First-principles data

DFT (r2SCAN) predicts that DyPtBi (F-43m) has a mean on-site interatomic force constant (IFC) for Dy of 134 N/m, a mean on-site interatomic force constant (IFC) for Pt of 106 N/m and a mean on-site interatomic force constant (IFC) for Bi of 132 N/m.